Calculated properties

A Cl_Br[0] center in tetragonal OsCs2Cl4Br2 in I4/mmm, no. 139 (cell size N_atoms = 36) was studied in PBEsol, where its density of states N(E) averaged over approximately E_F ± 0.4 eV equals 0.460 states/eV per atom, its degree of spin polarisation around E_F equals -85.22 %, its cell spin magnetic moment equals 8 Bohr magnetons and its largest local magnetic moment (spin contribution) equals 1.310 Bohr magnetons.

Within HISS, an Al_Sn[0] center in tetragonal Sn2AlPt9 in P4/mmm, no. 123 (cell size N_atoms = 24) is found to have a density of states N(E) averaged over approximately E_F ± 0.4 eV of 0.370 states/eV per atom.

A Na_Sr center in cubic TaSr6O8 in Fm-3m, no. 225 (site fraction 1/12) was studied in HSE06, where its density of states N(E) averaged over approximately E_F ± 0.4 eV equals 0.143 states/eV per atom.

orthorhombic Zn2Ag2Ba in Fmmm, no. 69 was studied in r2SCAN+SOC, where its density of states N(E) averaged over approximately E_F ± 0.4 eV equals 0.467 states/eV per atom.

Al substituting for Mg in MgTiTa in P4/nmm (5.56% Al) was studied in r2SCAN+SOC, where its density of states N(E) averaged over approximately E_F ± 0.4 eV equals 0.901 states/eV per atom.

Within HSE06, monoclinic PtNiIr16 in C2/m, no. 12 is found to have a density of states N(E) averaged over approximately E_F ± 0.4 eV of 0.771 states/eV per atom and an alloy formation enthalpy from the I4/mmm parent compounds Ir8Pt and Ir8Ni of 0.079 meV per atom.

A Ta_Nb[0] center in tetragonal Co7Rh2NbTa2 in P4mm, no. 99 (cell size N_atoms = 48) was studied in PBEsol, where its density of states N(E) averaged over approximately E_F ± 0.4 eV equals 0.997 states/eV per atom.

Within r²SCAN, a Se_Mo center in cubic perovskite MoBaO3 in Pm-3m, no. 221 (doped with 25% selenium) (remark: doubtful: the average over energy may be far from the value at the Fermi level itself, and can even change the other way) is found to have a density of states N(E) averaged over approximately E_F ± 0.4 eV of 0.338 states/eV per atom.

Within r2SCAN+SOC, a neutral In interstitial in Y3PtAuAgIn3 in P3 (27-atom cell) is found to have a density of states N(E) averaged over approximately E_F ± 0.4 eV of 0.328 states/eV per atom.

triclinic Hf4SSe4Te3 in P1, no. 1 was studied in MGGAC, where its density of states N(E) averaged over approximately E_F ± 0.4 eV equals 0.145 states/eV per atom.

hexagonal Al3CuZr3Ge2 in P-62m, no. 189 was studied in r²SCAN, where its density of states N(E) averaged over approximately E_F ± 0.4 eV equals 0.331 states/eV per atom.

PdS in P-3m1 (under +2% of biaxial strain in the (0001) plane) was studied in r2SCAN+rVV10, where its density of states N(E) averaged over approximately E_F ± 0.4 eV equals 0.556 states/eV per atom.

Within HSE06, a Pd_La[0] center in tetragonal Al4PdIr3La2 in P-4m2, no. 115 (cell size N_atoms = 40) is found to have a density of states N(E) averaged over approximately E_F ± 0.4 eV of 0.425 states/eV per atom.

A neutral Ta vacancy (site 1 of 2) in HfTa4VC4 in R-3m (40-atom cell) was studied in PBEsol, where its density of states N(E) averaged over approximately E_F ± 0.4 eV equals 0.376 states/eV per atom.

Within PBEsol, a neutral Ir-on-Zn antisite in Ir7Zn in Fm-3m (32-atom cell) (remark: doubtful) is found to have a density of states N(E) averaged over approximately E_F ± 0.4 eV of 0.854 states/eV per atom.

Within HSE06, a Hf_Nb center in tetragonal Au3NbZr4 in P4/mmm, no. 123 (site fraction 1/4) is found to have a density of states N(E) averaged over approximately E_F ± 0.4 eV of 0.780 states/eV per atom.

tetragonal CuAg3Co3Ir in P-4m2, no. 115 was studied in PBEsol, where its density of states N(E) averaged over approximately E_F ± 0.4 eV equals 1.047 states/eV per atom, its degree of spin polarisation around E_F equals -62.80 % and its largest local magnetic moment (spin contribution) equals 1.823 Bohr magnetons.

Within SOGGA11, an Y_Ni[0] center in hexagonal NiYP in P6_3/mmc, no. 194 (cell size N_atoms = 36) (remark: doubtful: the average over energy may be far from the value at the Fermi level itself, and can even change the other way) is found to have a density of states N(E) averaged over approximately E_F ± 0.4 eV of 0.491 states/eV per atom.

tetragonal BiLaBa in I4/mmm, no. 139 was studied in OFR2, where its density of states N(E) averaged over approximately E_F ± 0.4 eV equals 1.153 states/eV per atom.

A Sr_Ba center in rhombohedral AgMg3Ba2 in R-3m, no. 166 (site fraction 1/8) was studied in SOGGA, where its density of states N(E) averaged over approximately E_F ± 0.4 eV equals 0.847 states/eV per atom.

A neutral Zr vacancy in Zr4IrGa in P4/mcc (24-atom cell) was studied in r²SCAN, where its density of states N(E) averaged over approximately E_F ± 0.4 eV equals 1.057 states/eV per atom.

trigonal Al8Zr3Y in P3m1, no. 156 was studied in TM, where its density of states N(E) averaged over approximately E_F ± 0.4 eV equals 0.416 states/eV per atom.

hexagonal In2Pt4HfSc in P-6m2, no. 187 was studied in r2SCAN-L, where its density of states N(E) averaged over approximately E_F ± 0.4 eV equals 0.509 states/eV per atom.

A Vac_Sr[0] center (next to 4 Ga and 12 Zn) in triclinic Ga3Zn8Sr3 in P-1, no. 2 (cell size N_atoms = 28) was studied in HSE06, where its density of states N(E) averaged over approximately E_F ± 0.4 eV equals 0.309 states/eV per atom.

Within HSE06, hexagonal Ga6Cu4La in P-6m2, no. 187 is found to have a density of states N(E) averaged over approximately E_F ± 0.4 eV of 0.275 states/eV per atom.

Within GAM, a neutral Au-on-Sn antisite (4-fold site) in Sr2Au4AgSn3 in P-4m2 (30-atom cell) is found to have a density of states N(E) averaged over approximately E_F ± 0.4 eV of 0.402 states/eV per atom.

Within AM05, a Ge_Cu[0] center (site 1 of 3) in orthorhombic Cu5Ge in Cmmm, no. 65 (cell size N_atoms = 36) is found to have a density of states N(E) averaged over approximately E_F ± 0.4 eV of 0.288 states/eV per atom.

Ta substituting for Hf (site 1 of 3) in Hf5N4 in R-3m (1 in 20) was studied in HSE06 (remark: doubtful: the average over energy may be far from the value at the Fermi level itself, and can even change the other way), where its density of states N(E) averaged over approximately E_F ± 0.4 eV equals 0.349 states/eV per atom.

Pt substituting for Ir in SrIr2Ge2 in I4/mmm (1 in 10) was studied in optB88-vdW, where its density of states N(E) averaged over approximately E_F ± 0.4 eV equals 0.298 states/eV per atom.

Cu3Au-type Pt3Ti was studied in LDA, where its density of states N(E) averaged over approximately E_F ± 0.4 eV equals 0.839 states/eV per atom.

Within r²SCAN, Ni substituting for Zn in CaZn2Ga3 in P6/mmm (1 in 12) is found to have a density of states N(E) averaged over approximately E_F ± 0.4 eV of 0.307 states/eV per atom.

orthorhombic Au5Pd2Mg in Pbam, no. 55 was studied in r2SCAN+SOC, where its density of states N(E) averaged over approximately E_F ± 0.4 eV equals 0.271 states/eV per atom.